Calculated properties

[DFT-r2SCAN] GaNbGe [Fdd2]: density = 8.00 g/cm³, energy above competing phases = 26 meV/atom, cohesive energy = 4.71 eV/atom, states at Fermi level = 0.30 per eV per atom
[DFT-r2SCAN] Pt2BaP3 [P2_1/c]: density = 7.58 g/cm³, energy above competing phases = -20 meV/atom, cohesive energy = 4.97 eV/atom
[r2SCAN+rVV10] NiCo3 [Pm-3m]: density = 9.23 g/cm³, energy above competing phases = 15 meV/atom, cohesive energy = 4.98 eV/atom, states at Fermi level = 0.73 per eV per atom
[DFT-r2SCAN] Al3Dy2Si2 [C2/m]: density = 5.81 g/cm³, energy above competing phases = -11 meV/atom, states at Fermi level = 0.27 per eV per atom